Task: estimate the optB88-vdW result for a neutral Nb-on-Ta antisite (site 1 of 2) in Ta3NbC4 (space group Cmmm) (32-atom cell).
Answer: density of states within about 0.4 eV of the Fermi level 0.330 states/eV per atom

Q: What does PBE give for a neutral Mo vacancy in TaMoSSe3 (space group P3m1) (24-atom cell)?
A: The density of states within about 0.4 eV of the Fermi level is 0.677 states/eV per atom.

Task: estimate the PBE result for Co₄Al₃Fe (space group Im3̄m, cubic).
Answer: density of states within about 0.4 eV of the Fermi level 0.474 states/eV per atom, spin polarisation near the Fermi level 30.14 % and largest spin moment on one atom 2.665 μB

Task: estimate the optB88-vdW result for a neutral missing O atom (V_O) (site 2 of 4) in W₂ReO₉ (space group Cmmm, orthorhombic) (24-atom host supercell).
Answer: density of states within about 0.4 eV of the Fermi level 0.326 states/eV per atom

Q: What does r²SCAN give for a neutral Si vacancy (next to 3 Si and 1 Sn) in SnGeSi (space group P3m1) (24-atom cell)?
A: The density of states within about 0.4 eV of the Fermi level is 0.230 states/eV per atom.

Task: estimate the PBEsol result for Pt substituting for Pd (Pt_Pd) in PdAu (space group R3̄m, rhombohedral) (+1% (0001) biaxial strain ({111} of the parent cubic lattice), 1 out of 16 replaced) (remark: doubtful).
Answer: density of states within about 0.4 eV of the Fermi level 0.667 states/eV per atom

Q: What does PBE give for VTaO₄ (space group Pmn2₁, orthorhombic)?
A: The density of states within about 0.4 eV of the Fermi level is 0.382 states/eV per atom, the spin polarisation near the Fermi level is 73.37 % and the largest spin moment on one atom is 1.831 μB.

Task: estimate the LAK result for neutral antisite Li on the Ru sublattice (Li_Ru) in LiRuSn₄ (space group I4/mcm, tetragonal) (24-atom host supercell).
Answer: density of states within about 0.4 eV of the Fermi level 0.284 states/eV per atom

Task: estimate the optB88-vdW result for a neutral Se vacancy in NbMoS2Se2 (space group P-6m2) (24-atom cell) (remark: doubtful).
Answer: density of states within about 0.4 eV of the Fermi level 0.473 states/eV per atom

Task: estimate the PBE result for neutral antisite Si on the Ti sublattice (Si_Ti) in TiSi (titanium monosilicide) (space group Cmmm, orthorhombic) (32-atom host supercell).
Answer: density of states within about 0.4 eV of the Fermi level 0.588 states/eV per atom

Task: estimate the PBEsol result for Zr₃CN₂ (space group P3̄m1, trigonal).
Answer: density of states within about 0.4 eV of the Fermi level 0.297 states/eV per atom

Q: What does PBE+D3(BJ) give for Sn3SiGe4 (space group P-43m)?
A: The density of states within about 0.4 eV of the Fermi level is 0.044 states/eV per atom.

Task: estimate the LDA result for O substituting for N (O_N) in La₂NP (space group R3̄m, rhombohedral) (+1% (0001) biaxial strain ({111} of the parent cubic lattice), 1 out of 7 replaced).
Answer: density of states within about 0.4 eV of the Fermi level 0.148 states/eV per atom

Q: What does GFN1-xTB (tight binding) give for Sc substituting for Mo (Sc_Mo) in TiMoSe₄ (space group P6̄m2, hexagonal) (1/4 substitution) (remark: doubtful: it relaxed to a cell whose proportions differ from the given one's by over 8%)?
A: The density of states within about 0.4 eV of the Fermi level is 0.965 states/eV per atom.

Q: What does PBE+D3(BJ) give for H substituting for O (H_O) in alpha-tin(II) oxide (-0.75% equibiaxial strain parallel to (001), H doping level 25%)?
A: The density of states within about 0.4 eV of the Fermi level is 0.305 states/eV per atom.

Task: estimate the PBE result for O substituting for C (O_C) (next to 3 Nb and 3 Zr) in Nb₂ZrC₃ (space group P3̄m1, trigonal) (with 16.7% oxygen).
Answer: density of states within about 0.4 eV of the Fermi level 0.345 states/eV per atom

Task: estimate the r²SCAN result for Mo₄SSeTe₆ (space group Pm, monoclinic).
Answer: density of states within about 0.4 eV of the Fermi level 0.318 states/eV per atom

Q: What does PBE+D3(BJ) give for Al substituting for Sn (Al_Sn) (next to 3 S and 3 Se) in Sn₂S₂SeTe (space group P3m1, trigonal) (1/8 substitution)?
A: The density of states within about 0.4 eV of the Fermi level is 0.273 states/eV per atom.

Task: estimate the r²SCAN result for Sc₂PBr₃ (space group P4/mmm, tetragonal).
Answer: density of states within about 0.4 eV of the Fermi level 0.275 states/eV per atom

Task: estimate the vdW-DF-C09 result for ZrHfGe₂Si₂ (space group C2, monoclinic).
Answer: density of states within about 0.4 eV of the Fermi level 0.337 states/eV per atom

Task: estimate the LDA result for Fe substituting for Pt (Fe_Pt) in ThPt₂Si₂ (space group Immm, orthorhombic) (-1.2% equibiaxial strain parallel to (100), Fe doping level 25%).
Answer: density of states within about 0.4 eV of the Fermi level 0.644 states/eV per atom, spin polarisation near the Fermi level 6.76 %, net spin moment of the cell 1.16 μB and largest spin moment on one atom 1.072 μB

Q: What does GFN1-xTB (tight binding) give for Sb substituting for Sn (Sb_Sn) in SnGe₆C (space group P3m1, trigonal) (1/4 substitution)?
A: The density of states within about 0.4 eV of the Fermi level is 0.169 states/eV per atom.

Q: What does PBE give for Al substituting for Si (Al_Si) (site 2 of 4) in SiSn (space group P3m1, trigonal) (with 25% aluminum)?
A: The density of states within about 0.4 eV of the Fermi level is 0.212 states/eV per atom.

Q: What does LDA give for Ta substituting for Hf (Ta_Hf) in cubic Laves phase HfV₂ (1/8 substitution)?
A: The density of states within about 0.4 eV of the Fermi level is 1.923 states/eV per atom.